Computed values

AlBP2 [P3m1] (on the lattice of GaBP2) was studied in PBEsol, where its lowest optical phonon at the zone centre (negative if imaginary) equals 67.41 cm⁻¹.
the copper molybdenum nitride Cu3MoN4 [No. 31] was studied in PET-OMat-S (machine-learned potential), where its lowest optical phonon at the zone centre (negative if imaginary) equals 77.24 cm⁻¹.
A15 Nb3Ir (+1% (001) biaxial strain, out-of-plane dimension fixed) was studied in PBEsol, where its lowest optical phonon at the zone centre (negative if imaginary) equals 106.2 cm⁻¹.
Within PBEsol, ScInPbCl6 [P312] (on the lattice of ScInPbBr6) is found to have a lowest optical phonon at the zone centre (negative if imaginary) of -25.15 cm⁻¹.
zinc-blende GaAs [F-43m] (+3.6% uniaxial strain along [111]) was studied in Tersoff (force field), where its lowest optical phonon at the zone centre (negative if imaginary) equals 337.6 cm⁻¹.
Within PBEsol, Cu2HgSnS4 [I-42m] (-0.8% uniaxial strain along [100]) is found to have a lowest optical phonon at the zone centre (negative if imaginary) of 44.71 cm⁻¹.
Within HSE06, the potassium barium bismuth antimonide K2Ba2BiSb [No. 115] is found to have a lowest optical phonon at the zone centre (negative if imaginary) of 29.48 cm⁻¹.
Within PET-MAD-S 1.6+D3(BJ) (machine-learned potential), white P [P-1] (at 0.5 GPa) is found to have a lowest optical phonon at the zone centre (negative if imaginary) of 24.22 cm⁻¹.
post-perovskite MgGeO3 [No. 63] was studied in r²SCAN+D3(BJ), where its lowest optical phonon at the zone centre (negative if imaginary) equals 128.8 cm⁻¹, its mean electronic relative permittivity equals 3.632 and its long-wavelength refractive index (mean over directions) equals 1.906. Experiment gives MgGeO3 (phase not stated) a refractive index of 1.759 (at 589 nm, greatest principal value).
In4NAs2Bi [No. 160] was studied in r2SCAN, where its lowest optical phonon at the zone centre (negative if imaginary) equals 22.86 cm⁻¹.
the yttrium nickel boride YNiB2 [No. 38] (under uniaxial strain of +1.5% in the [100] direction) was studied in HSEsol, where its lowest optical phonon at the zone centre (negative if imaginary) equals 140.1 cm⁻¹.
Within r2SCAN, the magnesium mercury zinc selenide Mg2Hg2ZnSe5 [No. 160] is found to have a lowest optical phonon at the zone centre (negative if imaginary) of 17.95 cm⁻¹.
the Ta-Nb compound Ta3Nb2 [No. 166] (lattice fixed to that of Ta3Mo2) was studied in r2SCAN, where its lowest optical phonon at the zone centre (negative if imaginary) equals 120.7 cm⁻¹.
Within r2SCAN, LaRu2 [Fd-3m] (on the lattice of LaCo2) is found to have a lowest optical phonon at the zone centre (negative if imaginary) of 35.77 cm⁻¹.
the sodium lutetium bismuth oxide NaLuBi2O6 [No. 146] was studied in PBEsol, where its lowest optical phonon at the zone centre (negative if imaginary) equals 106.4 cm⁻¹.
the barium titanium oxide Ba3Ti2O7 [No. 42] (uniaxially strained by -2.25% along [010], zero transverse strain) was studied in r2SCAN, where its lowest optical phonon at the zone centre (negative if imaginary) equals 80.64 cm⁻¹, its mean electronic relative permittivity equals 4.916 and its long-wavelength refractive index (mean over directions) equals 2.217.
the Ta-Ag-Co compound TaAgCo2 [No. 123] was studied in PET-OMat-S (machine-learned potential), where its lowest optical phonon at the zone centre (negative if imaginary) equals 106.9 cm⁻¹.
Within PBEsol, Zr3Ti6CN2 [No. 12] ((001) in-plane biaxial strain of +0.8%) is found to have a lowest optical phonon at the zone centre (negative if imaginary) of 116.6 cm⁻¹.
CdSn4SeTe4 [No. 107] was studied in PET-OMAD-S (machine-learned potential), where its lowest optical phonon at the zone centre (negative if imaginary) equals -47.79 cm⁻¹.
Within PBEsol, the lithium gallium aluminum selenide Li2GaAlSe4 [No. 121] is found to have a lowest optical phonon at the zone centre (negative if imaginary) of 76.70 cm⁻¹, a mean electronic relative permittivity of 5.615 and a long-wavelength refractive index (mean over directions) of 2.370.
the Sc-Zr-Zn compound Sc2ZrZn3 [No. 123] was studied in PBEsol, where its lowest optical phonon at the zone centre (negative if imaginary) equals 101.2 cm⁻¹, its resistivity from phonons at 300 K (in the basal plane) equals 44.63 μΩ cm, its resistivity from phonons at 300 K (along c) equals 57.60 μΩ cm, its electron-phonon coupling constant λ equals 0.335 and its electrons' mean free path at 300 K equals 3.568 nm.
the cesium copper selenide CsCuSe [No. 63] (under uniaxial strain of -2.4% in the [100] direction) was studied in LDA, where its lowest optical phonon at the zone centre (negative if imaginary) equals 22.52 cm⁻¹.
CaCuBN [No. 129] was studied in PET-OMAD-S (machine-learned potential), where its lowest optical phonon at the zone centre (negative if imaginary) equals 128.6 cm⁻¹.
Within r2SCAN, the copper mercury indium selenide CuHg2InSe4 [No. 82] (+1% (001) biaxial strain, out-of-plane dimension fixed) is found to have a lowest optical phonon at the zone centre (negative if imaginary) of 29.50 cm⁻¹.